Computed values

| Compound | Symmetry | Method | Remark | Result |
|---|---|---|---|---|
| P-4m2 AlInAs2(001) [zincblende (100)] on P63/mmc YCuO2(11-22), fit 3 | - | r2SCAN+rVV10 with HSE06 band edges | - | ΔEv (AlInAs₂ relative to YCuO₂) 1.60 eV; ΔEc (AlInAs₂ relative to YCuO₂) -0.934 eV |
| ZrGe₂/InAlP₂ (001) Schottky contact | - | r2SCAN with HSE06 band edges | this method failed a lab check: a barrier's change between two contacts on one III–V crystal; this method failed a lab check: a barrier's change between two nitrides or other such compounds on Si or Ge | Schottky barrier to the conduction band 0.936 eV; Schottky barrier to the valence band 1.30 eV |
| HfCuSi₂ | P4/nmm | DFT-r2SCAN | - | formation energy from the elements -0.5 eV/atom |
| Ni2Si on Cd2SeTe(110) | - | DFT-r2SCAN | - | interface energy 1.44 J/m² |
| La₃GaO₆ | Cmc2₁ | DFT-r2SCAN | - | shear modulus of elasticity 47 GPa; Young's modulus (Y) 125 GPa |
| F-43m BeSe(110) on P4mm BaTiO3(100), fit 2 | - | r2SCAN+rVV10 | - | ideal work of separation (W_sep) 0.664 J/m²; shortest interatomic distance across the interface 1.52 Å; interface dipole Δ 0.952 eV |
| Pnma LaYO3(100) on P63/mmc MoSe2(0001), fit 2 | - | r2SCAN+rVV10 with HSE06 band edges | - | ΔEv (LaYO₃ relative to MoSe₂) -1.35 eV; ΔEc (LaYO₃ relative to MoSe₂) 3.60 eV |
| VAs2 | C2/m | r2SCAN+rVV10 | - | work of adhesion Wad on MgO(001) (r2SCAN+rVV10) 0.45 J/m²; r2SCAN+rVV10 interface energy with MgO(001) 2.03 J/m²; adhesion-to-cohesion ratio for contact with MgO(001) at the r²SCAN-rVV10 level 0.18 |
| F-43m ZnSe(111)A on I222 Ag2BaSnSe4(010) | - | r2SCAN+rVV10 | - | ideal work of separation (W_sep) 0.706 J/m²; shortest interatomic distance across the interface 2.34 Å; interface dipole Δ -0.568 eV |
| W (110) coating on Nb₂O₅ (111) | - | r2SCAN+rVV10 | this method failed a lab check: a work of adhesion's change between two substrates | separation work 2.03 J/m²; min(W_sep, 2γ_metal) 2.03 J/m²; equilibrium wetting angle θeq 119 ° |
| MoS₂/WSSe van der Waals heterostructure | - | r2SCAN+rVV10 with HSE06 band edges | - | ΔEc (MoS₂ relative to WSSe) -0.809 eV |
| P63/mmc BN(0001) on F-43m InP(110) | - | r2SCAN+rVV10 | - | ideal work of separation (W_sep) 0.256 J/m²; shortest interatomic distance across the interface 3.35 Å; interface dipole Δ -0.301 eV |
| BN on HfSSe | - | r2SCAN+rVV10 | - | binding energy Eb 15.1 meV/Å²; interlayer separation 3.44 Å; interface dipole Δ -0.162 eV |
| C2/c Ta2O5(100) on P42/mnm MgF2(110) | - | r2SCAN+rVV10 | - | ideal work of separation (W_sep) 0.974 J/m²; shortest interatomic distance across the interface 2.01 Å; interface dipole Δ -0.213 eV |
| Ca₂AsI (10-14)/cubic GaN (100) heterostructure | - | r2SCAN+rVV10 with HSE06 band edges | - | ΔEv (Ca₂AsI relative to GaN) 1.64 eV; ΔEc (Ca₂AsI relative to GaN) 0.744 eV |
| BaS₃ (100)/RbBr (100) heterostructure, coincidence cell 2 | - | r2SCAN+rVV10 with HSE06 band edges | - | ΔEv (BaS₃ relative to RbBr) 1.43 eV; ΔEc (BaS₃ relative to RbBr) -1.48 eV |
| film of Mn₂Au (001) on Si (111) | - | r2SCAN+rVV10 with HSE06 band edges | this method failed a lab check: a barrier's change between two metals on one substrate | Schottky barrier to the conduction band 0.682 eV; Schottky barrier to the valence band 0.433 eV |
| Ni₃Sn₄ (20-1) on Bi₂Se₃ (0001) | - | r2SCAN+rVV10 | - | shortest interatomic distance across the interface 2.39 Å; interface dipole Δ -0.318 eV |
| Cu (111) coating on Nb₂C (0001) | - | r2SCAN+rVV10 | - | separation work 4.26 J/m²; min(W_sep, 2γ_metal) 3.71 J/m²; equilibrium wetting angle θeq 0 °; interface spacing 2.18 Å |
| NbV in contact with a-ZrO₂ | - | DFT-r2SCAN | a learned potential made the glass; this method failed a lab check: effective work function on HfO₂ | effective work function (EWF) 3.87 eV |
| ZrAl₃ (101) on body-centered cubic W (110), coincidence cell 3 | - | r2SCAN+rVV10 | - | ideal work of separation (W_sep) 4.18 J/m²; shortest interatomic distance across the interface 2.46 Å; contact potential across the interface -0.773 eV |
| distorted antiperovskite Ca₃AsN | - | DFT-HSE06 | - | HSE06 hole complexity factor 1.0; mh* in the lightest direction (HSE06) 0.37 m₀; largest principal hole effective mass (HSE06) 0.58 m₀; minimum vertical separation between the two highest valence bands near the VBM (HSE06) 0.01 eV; assured HSE06 complexity factor for holes 1.0; assured hole density-of-states effective mass (HSE06) 0.46 m₀ |
| Ti₂CCl₂/PtSe₂ monolayer contact | - | r2SCAN+rVV10 with HSE06 band edges | this method failed a lab check: a barrier's change between two contacts, against spectra | Schottky barrier to the conduction band 0.632 eV; Schottky barrier to the valence band 1.11 eV |
| film of ThNi₂ (10-11) on BeSe (100) | - | r2SCAN+rVV10 with HSE06 band edges | this method failed a lab check: a barrier's change between two metals on one substrate | Schottky barrier to the conduction band 1.60 eV; Schottky barrier to the valence band 1.73 eV |
| Ta₂Se (001) on AlN (10-10) | - | r2SCAN+rVV10 | this method failed a lab check: work of separation | ideal work of separation (W_sep) 0.582 J/m² |
| two-layer NbReTe₄ | - | r2SCAN+rVV10 | - | perpendicular interlayer spring constant per unit area (k⊥) 42.7 GPa/nm; tangential stiffness 18.1 GPa/nm; interlayer gap between outermost atomic planes 2.93 Å |
| film of Rh (111) on Cs₂SnCl₆ (111) | - | r2SCAN+rVV10 with HSE06 band edges | this method failed a lab check: a barrier's change between two metals on one substrate | Schottky barrier to the conduction band 0.692 eV; Schottky barrier to the valence band 3.23 eV |
| R-3m RbLaO2(10-14) on Fm-3m BaF2(111), fit 2 | - | r2SCAN+rVV10 with HSE06 band edges | - | ΔEv (RbLaO₂ relative to BaF₂) 3.87 eV; ΔEc (RbLaO₂ relative to BaF₂) -0.217 eV |
| MoSeTe/HfSSe van der Waals heterostructure | - | r2SCAN+rVV10 | unreliable, as it has next to no gap | binding energy Eb 15.8 meV/Å²; interlayer separation 3.69 Å; interface dipole Δ -0.153 eV |
| P63/mmc LaSeF(10-14) on P4/nmm BaHCl(101), fit 4 | - | r2SCAN+rVV10 | - | ideal work of separation (W_sep) 0.731 J/m²; shortest interatomic distance across the interface 2.46 Å; interface dipole Δ -0.165 eV |
| TiC (100) on AlInP₂ (100) [zincblende (110)] | - | r2SCAN+rVV10 | this method failed a lab check: work of separation | ideal work of separation (W_sep) 1.27 J/m² |
| V₂AlC (0001) on CoGa₃ (111) | - | r2SCAN+rVV10 | - | ideal work of separation (W_sep) 4.04 J/m²; shortest interatomic distance across the interface 2.51 Å; contact potential across the interface 0.418 eV |